Calculated properties

## interfacial diffusion of Ga at the Cu(111)/β-Si$_3$N$_4$(0001) coincidence interface, lattices matched 9:1 by surface cells, in-plane rotation 0°, Si$_3$N$_4$ lattice strained to fit by -0.3% and -0.3%
RPBE results
remark: the same calculation in r2SCAN missed its lab check; an idealized interface
energy of the substitutional Ga above the most stable state of Ga there: 0.00 eV
energy of the pair of substitutional Ga and a vacancy on Cu sites above the most stable state of Ga there: 0.53 eV
energy of the Ga interstitial or interstitialcy above the most stable state of Ga there: 0.39 eV